Calculated properties

quartz (silica) in P3221, trigonal, C(Si)–Hf(Si), charge +1, C1 symmetry, local vibrational mode: the 2nd highest of 2 by r²SCAN (remark: its lab check passed, but had no case like this) → Δω_harm (¹²C→¹³C at defect C) -38.9 1/cm
wurtzite gallium nitride, As(N)–H(i), charge +1, Cs symmetry, local vibrational mode: the 2nd highest of 4, a bend or wag of H across its bond to N by r²SCAN → deuterium isotopic shift Δν in the harmonic approximation (D substituted for the defect H) -304.7 1/cm, ratio of harmonic wavenumbers before and after replacing the H atom in the defect with deuterium 1.359, harmonic ¹⁴N → ¹⁵N isotope shift for an N atom 1.03 Å from the defect H atom -2.1 1/cm
4H-silicon carbide in P63mc, hexagonal, N(i)–O(i), 4H polytype, charge +1, Cs symmetry, local vibrational mode: the 3rd highest of 5 found about its light atoms, shared by the defect's N and O by r²SCAN → ν_harm(¹⁵N) − ν_harm(¹⁴N) for isotopic substitution of the defect N -7.7 1/cm, Δω_harm (¹⁶O → ¹⁸O at the defect O) -17.5 1/cm
wurtzite aluminum nitride in P63mc, hexagonal, point defect H(i), charge -1, C3v symmetry, local vibrational mode: the 2nd highest of 2 by r²SCAN → deuterium isotopic shift Δν in the harmonic approximation (D substituted for the defect H) -372.1 1/cm, ratio of harmonic wavenumbers before and after replacing the H atom in the defect with deuterium 1.368
baddeleyite-type hafnium oxide, Al(Hf)–Si(Hf), charge -1, C1 symmetry, local vibrational mode: the highest of 3 by r²SCAN (remark: its lab check passed, but had no case like this) → change in harmonic wavenumber when the defect's silicon-28 atom is replaced by silicon-30 -10.0 1/cm
alpha-Al2O3 in R-3c, Y on Al's site next to interstitial H, charge -1, C3 symmetry, local vibrational mode: the highest of 2, an asymmetric Al-H-Y stretch by r²SCAN (remark: rough, as the stretch pulls hard on its neighbours) → deuterium isotopic shift Δν in the harmonic approximation (D substituted for the defect H) -711.8 1/cm, ratio of harmonic wavenumbers before and after replacing the H atom in the defect with deuterium 1.405
monoclinic IGZO in P2/m, monoclinic, Li(Zn)–N(O), Ga and Zn ordered in rows, charge +3, C1 symmetry, local vibrational mode: the 3rd highest of 3 found about its light atoms, mainly a stretch of O-Li by r²SCAN (remark: its lab check passed, but had no case like this; further local modes may be missing; may lie within the host's longitudinal optical band) → Δω_harm (⁷Li → ⁶Li at the defect) 35.0 1/cm, ¹⁶O → ¹⁸O isotope shift of the harmonic frequency for an O atom 1.76 Å from the defect Li atom -8.0 1/cm
cubic magnesium oxide in Fm-3m, cubic, V(Mg)–H(i), charge -1, C4v symmetry, local vibrational mode: the highest of 2, mainly a stretch of O-H by r²SCAN → deuterium isotopic shift Δν in the harmonic approximation (D substituted for the defect H) -945.1 1/cm, ratio of harmonic wavenumbers before and after replacing the H atom in the defect with deuterium 1.374, ¹⁶O → ¹⁸O isotope shift of the harmonic frequency for an O atom 0.98 Å from the defect H atom -11.1 1/cm
cubic yttrium oxide, Si(Y)–V(Y), charge -2, C1 symmetry, local vibrational mode: the highest of 4, mainly a stretch of O-Si by r²SCAN (remark: its lab check passed, but had no case like this) → change in harmonic wavenumber when the defect's silicon-28 atom is replaced by silicon-30 -12.7 1/cm, ¹⁶O → ¹⁸O isotope shift of the harmonic frequency for an O atom 1.64 Å from the defect Si atom -23.6 1/cm
ZB indium phosphide, Si(In)–V(In), charge -2, Cs symmetry, local vibrational mode: the 4th highest of 6 found about its light atoms, mostly of atoms other than the defect's Si, in a phonon gap by r²SCAN (remark: its lab check passed, but had no case like this; further local modes may be missing) → change in harmonic wavenumber when the defect's silicon-28 atom is replaced by silicon-30 -0.5 1/cm
diamond cubic silicon, Au(Si)–O(i), charge -1, Cs symmetry, local vibrational mode: the 2nd highest of 2, mostly of atoms other than the defect's O by r²SCAN → Δω_harm (¹⁶O → ¹⁸O at the defect O) -0.7 1/cm
monoclinic gallium oxide, C(O)–H(i), charge +3, at a 3-fold site of O, C1 but nearly Cs symmetry, local vibrational mode: the 2nd highest of 5, a bend or wag of H across its bond to C by r²SCAN → deuterium isotopic shift Δν in the harmonic approximation (D substituted for the defect H) -292.3 1/cm, ratio of harmonic wavenumbers before and after replacing the H atom in the defect with deuterium 1.275, Δω_harm (¹²C→¹³C at defect C) -7.6 1/cm